{"compound": "Mg2Ti3Pt23", "space_group": "R-3m, no. 166", "system": "(0001) facet, slab: large", "method": "RPBE", "adsorption energy of H by RPBE [eV]": -0.28, "adsorption energy of OH by RPBE [eV]": 1.15, "adsorption energy of H less that of OH by RPBE [eV]": -1.43}
{"compound": "LiRh8CuIn10", "space_group": "P4/m, no. 83", "system": "(2 1 0) facet", "method": "RPBE", "remark": "relaxed again to a volume 8% larger than its try's", "adsorption energy of H by RPBE [eV]": -0.31}
{"compound": "Nb2AuB3", "space_group": "Cmcm, no. 63", "system": "(0 1 0) facet, slab: large", "method": "RPBE", "adsorption energy of H by RPBE [eV]": 0.09}
{"compound": "RuPdBe2", "space_group": "Pmma, no. 51", "system": "(0 0 1) facet", "method": "RPBE", "adsorption energy of H by RPBE [eV]": -0.19, "adsorption energy of CO by RPBE [eV]": -0.92, "adsorption energy of H less that of CO by RPBE [eV]": 0.73}